DFT results

| formula | symmetry | method | remark | electronic DOS in a window of about ±0.2 eV centered on the Fermi energy [states/eV per atom] |
|---|---|---|---|---|
| Co2NbGe2 | P4/mbm | PBEsol | doubtful | 0.780 |